Computed values

| formula | space group | system | functional | bulk modulus B [GPa] | observed |
|---|---|---|---|---|---|
| Ti2NbC2N | I4mm | - | PET-OMat-S (machine-learned potential) | 266 | - |
| Ca₄Se₃O | #221 | - | DFT (PBEsol) | 57 | - |
| AgPt | #123 | - | PET-OMAD-S (machine-learned potential) | 181 | - |
| HfTi₂B₆ | #166 | - | PET-OMAD-S (machine-learned potential) | 224 | - |
| anatase-type tin dioxide | #141 | - | PET-OMAD-S (machine-learned potential) | 151 | SnO2 (P42/mnm): bulk modulus 205 GPa |
| ScAlGaN₃ | #156 | - | PET-MAD-S 1.6 (machine-learned potential) | 236 | - |
| Sr₂ZnN₂ | #139 | - | PET-OMAD-S (machine-learned potential) | 70 | - |
| VRuSi | #216 | - | DFT (PBEsol) | 199 | - |
| wurtzite indium antimonide | - | optimized starting from the Cmc2_1 phase | DFT (PBEsol) | 43 | InSb (zincblende, F-43m): bulk modulus 47.4 GPa |
| fluorite-type strontium chloride | #225 | pressure: 1 GPa | PET-OMAD-S (machine-learned potential) | 42 | SrCl2 (fluorite, Fm-3m) at ambient pressure: bulk modulus 36.81 GPa (298 K, adiabatic, from single-crystal constants, Brillouin scattering elastic constants) |
| bcc niobium | - | pressure: 4 GPa | PET-OMAD-S (machine-learned potential) | 161 | Nb (bcc, Im-3m) at ambient pressure: bulk modulus 171.8 GPa (single crystal) |
| Ge₂STe | #160 | - | rev-vdW-DF2 | 39 | - |
| CaPd₅ | #191 | - | PET-OMAD-S (machine-learned potential) | 135 | - |
| argutite (germanium dioxide) | - | -0.5% equibiaxial strain in (001) | DFT (PBEsol) | 239 | unstrained GeO2 (rutile, P42/mnm): bulk modulus 265 GPa (single crystal, isothermal, K' assumed 4, diamond anvil cell XRD) |
| Ru₂CuNi | #156 | - | MACE-MPA-0 (machine-learned potential) | 210 | - |
| tin antimonide | #225 | in the unit cell of SnAs | r2SCAN meta-GGA | 137 | - |